Ga1 O3 Sc1 (Cm) by DFT (PBE) -> density ρ 4.634 g/cm3, average nearest-neighbor distance 1.965 Å, lattice constant a 12.01 Å, lattice parameter b 3.134 Å, lattice parameter c 6.465 Å, lattice parameter β (conventional cell) 106.6 degrees
In6SbAs4P (Cm) by DFT (PBEsol) -> density ρ 5.504 g/cm3, average nearest-neighbor distance 2.614 Å, lattice constant a 7.479 Å, lattice parameter b 12.95 Å, lattice parameter c 7.109 Å, lattice parameter β (conventional cell) 90.00 degrees
ordered Si₀.₁₂₅Ge₀.₈₇₅ (R3) by DFT (PBE) -> density ρ 5.189 g/cm3, average nearest-neighbor distance 2.458 Å, lattice constant a 9.885 Å, lattice parameter c 6.087 Å, average distance d_avg from Si to the 4 nearest atoms 2.458 Å, average distance d_avg from Ge to the 4 nearest atoms 2.511 Å
ordered YSc₁.₅In₀.₅N₃ (Pm) by DFT (PBE) -> density ρ 4.707 g/cm3, average nearest-neighbor distance 2.164 Å, lattice constant a 6.625 Å, lattice parameter b 4.722 Å, lattice parameter c 6.641 Å, lattice parameter β (conventional cell) 119.7 degrees
Ca2 O6 Sn1 Ti1 (R3) by DFT (r2SCAN) -> density ρ 4.431 g/cm3, average nearest-neighbor distance 2.044 Å, lattice constant a 5.420 Å, lattice parameter c 15.14 Å, average distance d_avg from Ti to the 6 nearest atoms 1.999 Å, average distance d_avg from Sn to the 6 nearest atoms 2.086 Å
Ba4 Bi1 P1 (Cmcm) by DFT (PBE) -> density ρ 5.304 g/cm3, average nearest-neighbor distance 3.418 Å, lattice constant a 7.287 Å, lattice parameter b 18.36 Å, lattice parameter c 7.386 Å, average distance d_avg from P to the 9 nearest atoms 3.614 Å
ordered Zr₀.₅Ti₀.₅O₂ (P2₁) by DFT (PBEsol) -> density ρ 5.321 g/cm3, average nearest-neighbor distance 1.986 Å, lattice constant a 4.956 Å, lattice parameter b 5.058 Å, lattice parameter c 5.124 Å, lattice parameter β (conventional cell) 99.27 degrees; vs experiment: Zr0.5Ti0.5O2 (orthorhombic, Pbcn): density = 5.15 g/cm³ (theoretical density from unit cell)
HfSn3S5Se2Te (P1) by DFT (PBE) -> density ρ 5.111 g/cm3, average nearest-neighbor distance 2.616 Å, lattice constant a 7.540 Å, lattice parameter b 7.609 Å, lattice parameter c 7.658 Å, average distance d_avg from Sn to the 6 nearest atoms 2.697 Å